Calculated properties

crystal & system & method & remark & result \\
\hline
thermal ALD of Ni2Si on Ni-terminated δ-Ni2Si(100) (axes b < a < c) from Ni(PF3)4, then Si3H8 & doses: 10 Pa for 2 s then 100 Pa for 10 s, with 5 s purges & a mean-field microkinetic model on r2SCAN+rVV10//rev-vdW-DF2 (worse than guessing on published processes) & this model missed its lab check; growth from the precursor alone may be false; saturation is unsure, as dense layers rebuild the surface; unlimited, CVD-like growth from an endless supply of gas, off the film's composition; not yet steady & net growth per cycle (GPC) of Ni at 200 °C 2.1 atoms/nm²; net growth per cycle (GPC) of Si at 200 °C 4.2 atoms/nm²; net growth per cycle (GPC) of Ni at 300 °C 1.2 atoms/nm²; net growth per cycle (GPC) of Si at 300 °C 2.5 atoms/nm² \\
thermal ALD of NiSi on Ni/Si-terminated NiSi(111) from Ni(iPr-amd)2, then SiHCl3, then H2 & doses: 10 Pa for 2 s then 100 Pa for 10 s then 100 Pa for 10 s, with 5 s purges, iPr-amd: N,N'-diisopropylacetamidinate & a mean-field microkinetic model on r2SCAN+rVV10//rev-vdW-DF2 (worse than guessing on published processes) & this model missed its lab check; growth from the precursor alone may be false; the precursor already loosens a ligand as it lands; the model has no sink for the precursor's carbon, so any that stays limits growth; no growth of NiSi, with solid C favoured; that may be false, as this functional puts deposition too far uphill & net growth per cycle (GPC) of Ni at 300 °C 0.00 atoms/nm²; net growth per cycle (GPC) of Si at 300 °C 0.00 atoms/nm² \\
atomic layer deposition (thermal) of nickel on Ni(111) from Ni(iPr-dad)2, first NH3 and then H2 & doses: 10 Pa for 2 s then 100 Pa for 10 s then 100 Pa for 10 s, with 5 s purges, iPr-dad: 1,4-diisopropyl-1,4-diazabutadiene & a mean-field microkinetic model on optB88-vdW//rev-vdW-DF2 (worse than guessing on published processes) & this model missed its lab check; the model has no sink for the precursor's carbon, so any that stays limits growth; no growth of Ni, with solid C favoured; that may be false, as this functional puts deposition too far uphill & net growth per cycle (GPC) of Ni at 100 °C 0.00 atoms/nm²; net growth per cycle (GPC) of Ni at 200 °C 0.085 atoms/nm² \\
Si-terminated NiSi2(111) under thermal ALD of NiSi2 with Ni(EtCp)2 and Si3H8 pulses in that sequence & doses: 10 Pa for 2 s then 100 Pa for 10 s, with 5 s purges & a mean-field microkinetic model on rev-vdW-DF2 (worse than guessing on published processes) & this model missed its lab check; growth from the precursor alone may be false; the model has no sink for the precursor's carbon, so any that stays limits growth; saturation is unsure, as dense layers rebuild the surface; self-limited growth & net growth per cycle (GPC) of Ni at 200 °C 12 atoms/nm²; net growth per cycle (GPC) of Si at 200 °C 23 atoms/nm² \\